r2SCAN run on Cd3Pt4Hg [I4/mmm], on the lattice of Cd3Pt4Zn finished: frequency of the lowest Γ-point optical mode (negative values denote imaginary frequencies) = 78.66 cm-1
r²SCAN+D3(BJ)-ATM run on rhombohedral Zn2ScIn3O8 [R-3m, #166] finished: frequency of the lowest Γ-point optical mode (negative values denote imaginary frequencies) = 78.25 cm-1, mean electronic dielectric constant ε∞ = 4.143, long-wavelength index of refraction (isotropic average) = 2.035